Computed values

1. La2Pt3Si [Pmm2]: DFT-r2SCAN spectral width of the indefinite-permittivity range 0.00 eV, interband ε2 averaged over 800–2500 nm 39
2. MgPd8 [I4/mmm]: DFT-r2SCAN spectral width of the indefinite-permittivity range 0.00 eV, interband ε2 averaged over 800–2500 nm 44
3. Ca2Cu4AgGe3 [P-4m2]: DFT-r2SCAN spectral width of the indefinite-permittivity range 0.00 eV, interband ε2 averaged over 800–2500 nm 32
4. Sr2AuGa [P21/m]: DFT-r2SCAN spectral width of the indefinite-permittivity range 0.00 eV, interband ε2 averaged over 800–2500 nm 30
5. Mg2Cu4Zn3 [C2/m]: DFT-r2SCAN spectral width of the indefinite-permittivity range 0.00 eV, interband ε2 averaged over 800–2500 nm 21
6. LaGa2Al3 [C2/m]: DFT-r2SCAN spectral width of the indefinite-permittivity range 0.00 eV, interband ε2 averaged over 800–2500 nm 57
7. ordered YIn0.75Ga0.25 [P4/mmm]: DFT-r2SCAN spectral width of the indefinite-permittivity range 0.00 eV, interband ε2 averaged over 800–2500 nm 33
8. ScGa2Sn [P4/mmm]: DFT-r2SCAN spectral width of the indefinite-permittivity range 0.00 eV, interband ε2 averaged over 800–2500 nm 43
9. ordered LaNi2In0.5Ga0.5 [P-3m1]: DFT-r2SCAN spectral width of the indefinite-permittivity range 0.00 eV, interband ε2 averaged over 800–2500 nm 25
10. BaZn2Al6 [P4/mmm]: DFT-r2SCAN spectral width of the indefinite-permittivity range 0.00 eV, interband ε2 averaged over 800–2500 nm 53
11. MnFeZnGa [I-4m2]: DFT-r2SCAN spectral width of the indefinite-permittivity range 0.00 eV, interband ε2 averaged over 800–2500 nm 23
12. Sr6In5Ga [Cmmm]: DFT-r2SCAN spectral width of the indefinite-permittivity range 0.00 eV, interband ε2 averaged over 800–2500 nm 16
13. La2NiIn8 [P4/mmm]: DFT-r2SCAN spectral width of the indefinite-permittivity range 0.00 eV, interband ε2 averaged over 800–2500 nm 44
14. MgAg2Ga3 [Cmmm]: DFT-r2SCAN spectral width of the indefinite-permittivity range 0.00 eV, interband ε2 averaged over 800–2500 nm 69
15. La2Ir4AuSn3 [P-4m2]: DFT-r2SCAN spectral width of the indefinite-permittivity range 0.00 eV, interband ε2 averaged over 800–2500 nm 35
16. Ca4Pd2Ga3 [C2/m]: DFT-r2SCAN spectral width of the indefinite-permittivity range 0.00 eV, interband ε2 averaged over 800–2500 nm 38